DFT results

La2AgSi (space group #225) / optB86b-vdW (remark: without LO-TO splitting) / highest phonon wavenumber at q = 0 (without LO–TO splitting) 188 cm^-1
Pt7Pd2 (space group #189) / PBEsol (remark: without LO-TO splitting) / highest phonon wavenumber at q = 0 (without LO–TO splitting) 202 cm^-1
RhCo7 (space group #187) / PET-OMat-S (machine-learned potential) (remark: without LO-TO splitting) / highest phonon wavenumber at q = 0 (without LO–TO splitting) 272 cm^-1
Mn2Pt3 (space group #139) / MACE-MPA-0 (machine-learned potential) (remark: not the ground state; without LO-TO splitting) / highest phonon wavenumber at q = 0 (without LO–TO splitting) 241 cm^-1
Si3As4 (space group #215), -4.5% [111] uniaxial strain / PET-MAD-S 1.6 (machine-learned potential) (remark: without LO-TO splitting) / highest phonon wavenumber at q = 0 (without LO–TO splitting) 446 cm^-1
LaFeAl4 (space group Pmma) / PET-OMat-S (machine-learned potential) (remark: without LO-TO splitting) / highest phonon wavenumber at q = 0 (without LO–TO splitting) 432 cm^-1
Pt3Au2Ga2 (space group #166) / HSE06 (remark: without LO-TO splitting) / highest phonon wavenumber at q = 0 (without LO–TO splitting) 214 cm^-1
SrNi3B (space group Imma) / HSE06 (remark: without LO-TO splitting) / highest phonon wavenumber at q = 0 (without LO–TO splitting) 571 cm^-1
Ir3Fe3Pt (space group #63) / MACE-MPA-0 (machine-learned potential) (remark: without LO-TO splitting) / highest phonon wavenumber at q = 0 (without LO–TO splitting) 230 cm^-1
Lu4ScTl5 (space group P4/mmm) / PET-OMat-S (machine-learned potential) (remark: doubtful: it relaxed to a cell whose proportions differ from the given one's by over 8%; without LO-TO splitting) / highest phonon wavenumber at q = 0 (without LO–TO splitting) 154 cm^-1
CsScMnI6 (space group #149) / PET-OMat-S (machine-learned potential) (remark: without LO-TO splitting) / highest phonon wavenumber at q = 0 (without LO–TO splitting) 213 cm^-1
PtBiSe (space group #31) / PET-MAD-S 1.6 (machine-learned potential) (remark: without LO-TO splitting) / highest phonon wavenumber at q = 0 (without LO–TO splitting) 180 cm^-1
GaInCr2O8 (space group #164) / SevenNet-l3i5 (machine-learned potential) (remark: without LO-TO splitting) / highest phonon wavenumber at q = 0 (without LO–TO splitting) 989 cm^-1
Pt2Al (space group #194) / PBEsol (remark: without LO-TO splitting) / highest phonon wavenumber at q = 0 (without LO–TO splitting) 331 cm^-1
IrNi2Cu2Al5 (space group #99) / PET-OMat-S (machine-learned potential) (remark: without LO-TO splitting) / highest phonon wavenumber at q = 0 (without LO–TO splitting) 385 cm^-1
SrBF5 (space group #31) / SevenNet-0 (machine-learned potential) (remark: without LO-TO splitting) / highest phonon wavenumber at q = 0 (without LO–TO splitting) 1136 cm^-1
Mn3Pd (space group #44) / MACE-MPA-0 (machine-learned potential) (remark: without LO-TO splitting) / highest phonon wavenumber at q = 0 (without LO–TO splitting) 198 cm^-1
MgZnSSe (space group #6), +1.6% (001) biaxial strain, out-of-plane dimension fixed / PBEsol (remark: without LO-TO splitting) / highest phonon wavenumber at q = 0 (without LO–TO splitting) 337 cm^-1
Ba2Fe2OSe2Cl2 (space group #139) / CHGNet 0.3.0 (machine-learned potential) (remark: without LO-TO splitting) / highest phonon wavenumber at q = 0 (without LO–TO splitting) 252 cm^-1
Fe2Co3Pt2Ni (space group #25) / EAM (force field) (remark: without LO-TO splitting) / highest phonon wavenumber at q = 0 (without LO–TO splitting) 331 cm^-1
Rb8AgAuBr6 (space group #71) / PET-OMAD-S (machine-learned potential) (remark: without LO-TO splitting) / highest phonon wavenumber at q = 0 (without LO–TO splitting) 89 cm^-1
CoAg5 (space group #123) / MACE-MPA-0 (machine-learned potential) (remark: without LO-TO splitting) / highest phonon wavenumber at q = 0 (without LO–TO splitting) 170 cm^-1
Cs2PbHgCl6 (space group #225) / PET-MAD-S 1.6+D3(BJ) (machine-learned potential) (remark: without LO-TO splitting) / highest phonon wavenumber at q = 0 (without LO–TO splitting) 281 cm^-1
SrPd2CdAl (space group #119) / HSE06 (remark: without LO-TO splitting) / highest phonon wavenumber at q = 0 (without LO–TO splitting) 209 cm^-1
Pb2CdZnO2S2 (space group #156) / rVV10 (remark: without LO-TO splitting) / highest phonon wavenumber at q = 0 (without LO–TO splitting) 510 cm^-1
Al5As4Sb (space group I-4) / PET-MAD-S 1.6 (machine-learned potential) (remark: without LO-TO splitting) / highest phonon wavenumber at q = 0 (without LO–TO splitting) 346 cm^-1
ZrCo2NiSi5 (space group #156) / MACE-MPA-0 (machine-learned potential) (remark: without LO-TO splitting) / highest phonon wavenumber at q = 0 (without LO–TO splitting) 366 cm^-1
Mg2Cd5Se2Te5 (space group #160) / PET-OMat-S (machine-learned potential) (remark: without LO-TO splitting) / highest phonon wavenumber at q = 0 (without LO–TO splitting) 286 cm^-1
Sc4MoIr3 (space group #139) / PBEsol (remark: without LO-TO splitting) / highest phonon wavenumber at q = 0 (without LO–TO splitting) 307 cm^-1
UAuGa (space group #194) / r2SCAN (remark: without LO-TO splitting) / highest phonon wavenumber at q = 0 (without LO–TO splitting) 162 cm^-1
Sc2SiS (space group #166) / SevenNet-l3i5 (machine-learned potential) (remark: without LO-TO splitting) / highest phonon wavenumber at q = 0 (without LO–TO splitting) 336 cm^-1
Ta2WCo5Ni4 (space group #25) / SevenNet-l3i5 (machine-learned potential) (remark: without LO-TO splitting) / highest phonon wavenumber at q = 0 (without LO–TO splitting) 266 cm^-1